Crystal; Case; Functional; Remark; Total spin magnetisation in charge state +1 [μ_B]; Shortest Ga-Ga distance across the vacancy in charge state +1 [Å]
near-interfacial nitrogen vacancy in the Al2O3/Al0.25Ga0.75N(0001) system; interface 1: Al2O3 on the (0001) Ga-terminated face of Al0.25Ga0.75N, site 4.0 Å into the Al0.25Ga0.75N, 2 Al + 2 Ga bonded; DFT-HSE06; one site in one model; 0.00; 3.10